First-principles data

Compound & System & Functional & Remark & Result \\
\hline
gaseous GeH(OH)2 & name: hydridodihydroxogermanium & ωB97M-V//ωB97X-D3(BJ) & not checked against measurements & vertical IP 8.61 eV; adiabatic ionization energy 7.44 eV; vertical electron affinity 1.11 eV; adiabatic electron affinity (EA_a) 1.95 eV; anion vertical detachment energy 2.60 eV \\
gaseous GaH3 & name: gallium trihydride & B2GP-PLYP-D3(BJ)//ωB97X-D3(BJ) & - & vertical IP 11.21 eV \\